First-principles data

Calculations on a shorted capacitor of polar (Pca21) HfO2 (001) between Si-ended MoSi2(001) electrodes (8 cation planes thick, tetragonal MoSi2 strained to fit the film, abrupt single-domain model, polarization counted from cubic fluorite, polarized from bottom to top, with one O moved from the film's outermost layer into the electrode at the top interface, one per 52 Å², neutral cell) with r²SCAN+rVV10 (remark: not checked against measurements) yield a number of electrons accepted from the defect by the atoms of the bottom electrode itself, from Bader charge analysis of 0.12, an electron donation from the defect to the top electrode (TE) atoms by Bader partitioning of -1.17, a Bader charge of the displaced O of -1.57 e and a penetration of the moved O beyond the electrode's first metal layer of 2.09 Å.